Calculated properties

[ωB97M-V//ωB97X-D3(BJ)] gas-phase reaction Hf(CH3O)3Cp + SiH(OSiH3)3 → HfH(CH3O)2Cp + Si(OCH3)(OSiH3)3, second reactant: a molecular model of a hydride; surface modeled: silica (remark: not checked against measurements; DFT didn't confirm the whole path): enthalpy of the singlet transition state for step 1 of 2 relative to the separated reactants at 298 K = -13.5 kJ mol⁻¹